First-principles data

hexagonal Zn(10-10) covered by cubic V3Ge(110), coincidence cell 3 by r2SCAN+rVV10 → work of separation 3.94 J/m², shortest distance across 2.51 Å, contact potential -0.484 eV
Mo on Si(111) by r2SCAN with HSE06 band edges (remark: this method failed a lab check: a barrier's change between two contacts on one III–V crystal; this method failed a lab check: a barrier's change between two nitrides or other such compounds on Si or Ge) → electron barrier 0.465 eV, hole barrier 0.654 eV; vs experiment: Mo on Si: Schottky barrier for electrons 0.69 eV (300 K, n-type, highest reported value), Schottky barrier for holes 0.42 eV (p-type diffused guard ring, heavily doped)
cubic SrTiO3(100)/orthorhombic SrHfO3(010) by r2SCAN+rVV10 with HSE06 band edges → valence offset (film less substrate) 0.473 eV, conduction offset (film less substrate) -1.93 eV
hexagonal GaN(11-20) covered by orthorhombic InPO4(011) by r2SCAN+rVV10 → work of separation 1.11 J/m², shortest distance across 1.93 Å, interface dipole 0.471 eV
cubic In2O3(110) covered by monoclinic MgWO4(110) by r2SCAN+rVV10 → work of separation 1.99 J/m², shortest distance across 1.96 Å, interface dipole 0.906 eV
cubic PtP2(110)/tetragonal ZnSiAs2(110), coincidence cell 2 by r2SCAN+rVV10 with HSE06 band edges → valence offset (film less substrate) -0.224 eV, conduction offset (film less substrate) -0.160 eV
CdS(10-10)/Y3Si5 interface by r2SCAN with HSE06 band edges (remark: this method failed a lab check: a barrier's change between two contacts on one III–V crystal; this method failed a lab check: a barrier's change between two nitrides or other such compounds on Si or Ge) → electron barrier -0.0830 eV, hole barrier 2.25 eV
cubic CoSi2(111) covered by cubic Bi2Ru2O7(111) by r2SCAN+rVV10 → work of separation 3.06 J/m², shortest distance across 1.65 Å, contact potential 0.277 eV
In0.9375Ga0.0625As0.5625Sb0.4375/Ga0.8125Al0.1875Sb heterojunction grown on InP0.5Sb0.5(110) by HSE06 with spin–orbit coupling → electron barrier from the first layer into the second 0.665 eV, hole barrier from the first layer into the second -0.185 eV, calculated first layer's gap 0.0811 eV, calculated second layer's gap 0.561 eV
rhombohedral Cs2O(10-14) covered by orthorhombic In4Se3(010) by r2SCAN+rVV10 → work of separation 0.523 J/m², shortest distance across 2.02 Å, interface dipole 2.34 eV
monoclinic Ga2O3(100)/tetragonal AgAlS2(101) by r2SCAN+rVV10 with HSE06 band edges → valence offset (film less substrate) -2.55 eV, conduction offset (film less substrate) -1.57 eV
Pm-3m TiTc(100) on P63/mmc Ru(10-10) by r2SCAN+rVV10 → work of separation 5.51 J/m², shortest distance across 2.35 Å, contact potential -0.671 eV
P-6m2 ZrTe(11-20) on P21/c As2S3(010) by r2SCAN+rVV10 → shortest distance across 2.51 Å, interface dipole -1.30 eV
cubic SrTiO3(110) covered by orthorhombic BaTiO3(010), coincidence cell 2 by r2SCAN+rVV10 → work of separation 2.99 J/m², shortest distance across 2.01 Å, interface dipole -0.180 eV
UZnAs2 (P4/nmm) by DFT (r2SCAN) (remark: the magnetic order is undecided) → largest atomic moment 2.56 μB, magnetisation 0.44 T, size of the spin polarisation at Fermi level 55 %
cubic Ge(100) covered by cubic CoCr2O4(100) by r2SCAN+rVV10 → work of separation 1.38 J/m², shortest distance across 1.81 Å, interface dipole 0.804 eV